Calculated properties

At the DFT-r2SCAN level, Zr₄Ta₉CuC₁₁ (P1, No. 1) (spin-paired calculation) shows a crystallographic density D_x of 11.70 g/cm³, an atomization energy per atom of 7.99 eV atom⁻¹ and an electronic density of states at the Fermi level N(E_F) of 0.268 per eV per atom.
According to DFT-HSE06, CuZn₂AlSi₂O₈ (R3, No. 146) has a calculated direct gap E_g^dir of 2.42 eV, a crystallographic density D_x of 3.91 g/cm³ and an energy relative to competing phases of 70 meV atom⁻¹.
According to HSEsol, CaScAl₃O₇ (P-1, No. 2) has a calculated direct gap E_g^dir of 6.24 eV, a crystallographic density D_x of 2.92 g/cm³ and an energy relative to competing phases of 73 meV atom⁻¹.
According to DFT-r2SCAN, neutral V_O in BaSr₃Ga₂Nb₂O₁₂ (P4₂/mcm, No. 132) (at the O-rich extreme) has a formation enthalpy of 5.71 eV.